{"compound": "(100) double perovskite Sr2IrCuO6 surface", "system": "film thickness 8.0 Å", "method": "PBEsol", "remark": "not the ground state", "net magnetic moment [μB/atom]": 0.24}
{"compound": "Fe4CoAl2", "space_group": "R-3m", "system": "(0001) surface, 11.5 Å film", "method": "vdW-DF2", "net magnetic moment [μB/atom]": 1.23}
{"compound": "magnesium cobalt nickel nitride (MgCoNi2N)", "space_group": "P4/mmm", "method": "LDA", "net magnetic moment [μB/atom]": 0.25}
{"compound": "MnS6F2", "space_group": "C2/m", "system": "2D sheet, 2 ML", "method": "HSE12s", "remark": "not the ground state", "net magnetic moment [μB/atom]": 0.56}